| Formula | System | Functional | Remark | Result |
|---|---|---|---|---|
| amorphous In-Ga-Zn-O (In:Ga:Zn = 2:1:3) | O atom (bonded to 3 In and 1 Zn; 2.62 Å from the defect) at interstitial H (charge -1; as a hydroxyl; nearest metals Zn at 2.5 Å, In at 2.5 Å, Zn at 2.5 Å, Zn at 2.6 Å and In at 2.7 Å) | HSE06 on r²SCAN geometries | such values missed their lab check; a learned potential made the glass; it may ionize in a larger cell; metals trap two of the electrons, and in HSE06 such forms are almost never as stable as charge +1 | electric quadrupole coupling constant C_Q of the O-17 nucleus 1.82 MHz |
| O dangling bond (back-bonded to two Hf atoms) with added H near the amorphous HfO2/monolayer MoS2 interface | 1.4 Å from interface 2 on the amorphous HfO2 side | HSE06+D3(BJ) | one site in one model | total spin moment in charge state 0 0.00 μB |
| the gas-phase protolysis WF4I2 + HI → WF3I3 + HF | - | ωB97M-V//ωB97X-D3(BJ) | this method missed its lab check on transition metals' reaction enthalpies | reaction enthalpy ΔHr (298 K) 60.7 kJ mol⁻¹; ΔrG(100 °C, 1 bar) 57.7 kJ mol⁻¹; ΔrG(200 °C, 1 bar) 57.2 kJ mol⁻¹; ΔrG(300 °C, 1 bar) 56.9 kJ mol⁻¹; ΔrG(400 °C, 1 bar) 56.5 kJ mol⁻¹ |
| diffusion of the pair of substitutional Ti and a vacancy on Si sites in bulk tetragonal MoSi2 | - | RPBE | the same calculation in r2SCAN missed its lab check | Em 1.05 eV |